Simulation summary

baddeleyite-type hafnium dioxide, nearest-neighbor C_{O}–F_{O} pair, charge 0, spin 1/2, on the O site with 4 Hf at a mean 2.20 Å and the O site with 3 Hf at a mean 2.08 Å, about C1 symmetry, nucleus: Hf with 5 O at 2.07 to 2.17 Å, 1 F at 2.21 Å and 1 C at 2.23 Å, 2.23 Å from the atom with the most spin by DD-PBE0 on HSE06 geometries (remark: this charge is never the stable one) → spin density integrated over the atom's Voronoi cell 0.065 electrons
diamond cubic silicon, nearest-neighbor C_{Si}–Nᵢ pair, charge 0, spin 1/2, about C1 symmetry, nucleus: Si with 4 Si at 2.35 to 2.37 Å, 5.09 Å from the atom with the most spin by PBEsol on HSE06 geometries → spin density integrated over the atom's Voronoi cell 0.017 electrons
4H-SiC in P63mc, Fe on Si's site, 4H polytype, charge -2, spin 2, on the hexagonal site of Si, about Cs symmetry, nucleus: Fe with 4 C at 2.04 to 2.05 Å, part of the defect and with the most spin by HSE06 (remark: sensitive to the k-mesh) → spin density integrated over the atom's Voronoi cell 3.482 electrons, PAW-sphere s spin population of the atom 0.024 electrons, l = 1 component of the spin population in the atom's PAW sphere 0.095 electrons, d-orbital spin population in the atom's PAW sphere 3.214 electrons
beta-silicon nitride in P6₃/m, nearest-neighbor V_{N}–Hᵢ pair, charge -1, spin 1/2, on the N site with 3 Si at a mean 1.74 Å, about C1 symmetry, nucleus: Si with 1 H at 1.71 Å and 3 N at 1.77 to 1.81 Å, 2.93 Å from the atom with the most spin by HSE06 (remark: this charge is never the stable one) → spin density integrated over the atom's Voronoi cell 0.156 electrons, PAW-sphere s spin population of the atom 0.047 electrons, l = 1 component of the spin population in the atom's PAW sphere 0.062 electrons, d-orbital spin population in the atom's PAW sphere 0.007 electrons
alpha-quartz silicon dioxide in P3₂21, nearest-neighbor B_{Si}–Mg_{Si} pair, charge 0, spin 1/2, about C1 symmetry, nucleus: Si with 4 O at 1.56 to 1.64 Å, 4.0 Å from the atom with the most spin by HSE06 → spin density integrated over the atom's Voronoi cell 0.000 electrons
zinc-blende SiGe in F-43m, C on Si's site next to interstitial H, an ordered alloy, charge 0, spin 1/2, about C3v symmetry, nucleus: Ge with 4 Si at 2.40 to 2.41 Å, 3.92 Å from the atom with the most spin, mean of 6 alike by DD-PBE0 on HSE06 geometries → spin density integrated over the atom's Voronoi cell 0.004 electrons